First-principles data

| Compound | Symmetry | System | Method | Remark | Electronic density of states near the Fermi level (within about 0.2 eV) [states/eV per atom] |
|---|---|---|---|---|---|
| (11-20) BaPdNiGa surface | R3m, No. 160 | thickness t = 4.3 Å | MGGAC | doubtful | 0.694 |